Calculated properties

An In atom (bonded to 5 O; to 4 O without the defect; 3.20 Å from the defect) at interstitial H (charge -1; as a hydroxyl; nearest metals Zn at 2.6 Å, In at 2.7 Å, Ga at 2.7 Å, Zn at 2.8 Å and Ga at 2.9 Å) in low-density amorphous structure of InGaZnO4 at 4.75 grams per cubic centimetre was studied in HSE06 on r2SCAN geometries (remark: such values missed their lab check, which had only other elements; a learned potential made the glass; metals trap two of the electrons, and in HSE06 such forms are almost never as stable as charge +1; includes a lasting rearrangement of the glass), where its indium-115 quadrupolar coupling C_Q equals -159 MHz.